{"compound": "Ti6BP2", "space_group": "No. 189", "method": "HSE06", "formation energy [eV atom⁻¹]": -1.07}
{"compound": "LiYSn2", "space_group": "No. 139", "method": "r2SCAN", "volume per atom [Å³ per atom]": 24.0}